Computed values

crystal  symmetry  functional  formation energy [eV/atom]
K₂GaH₅  P4/mmm, No. 123  SevenNet-0 (machine-learned potential)  -0.22
ordered Ba₀.₈Ca₀.₂Te  R3̄m, No. 166  r2SCAN+D3(BJ)  -2.07
YGa₄N₅  I4/m, No. 87  PET-OMAD-S+D3(BJ) (machine-learned potential)  -0.58
Ag3Bi  Pmmn  r2SCAN-L  0.07
SrH₂CdO₂Cl₂  P3m1, No. 156  MACE-MPA-0 (machine-learned potential)  -1.73
K₂Li₂ZrTe₄  C222, No. 21  PET-OMat-S+D3(BJ) (machine-learned potential)  -0.99
ScAgGa  Imm2, No. 44  SOGGA  -0.50
BiTaO₄  Cmc2₁, No. 36  vdW-DF  -2.41